Simulation summary

the decomposition of surface-bound CHCO to surface-bound CHC and oxygen adatom on Ru(10-11) was studied in harmonic transition-state theory on r2SCAN+rVV10//rev-vdW-DF2 (remark: the same calculation in rev-vdW-DF2 missed its lab check on barriers), where its log10 of the forward rate coefficient in s⁻¹ at 200 °C equals 3.8, its log10 of the forward rate coefficient in s⁻¹ at 300 °C equals 5.4, its log10 of the forward rate coefficient in s⁻¹ at 400 °C equals 6.5 and its log10 of the site-normalized backward rate constant in s⁻¹ at unit coverages, 300 °C equals -3.6.

A Zn atom (bonded to 4 O at 1.98 to 2.01 Å) in a-InGaZnO4 (cooling rate 270 K/ps) (undefected host, quenched structure no. 7) was studied in HSE06 on r2SCAN geometries (remark: such values missed their lab check; a learned potential made the glass), where its ⁶⁷Zn NQCC (C_Q) equals -4.9 MHz.